ZnMg3O4 (P3m1) (+3% biaxial strain in the (11-20) plane, other dimensions held) was studied in PBE+D4, where its mh* (harmonic average over directions) equals 1.031 m0.

Co6HfZr2Si6 (C2/m) (-1.6% biaxial strain in the (001) plane) was studied in r²SCAN, where its calculated band gap Eg equals 0.00 eV.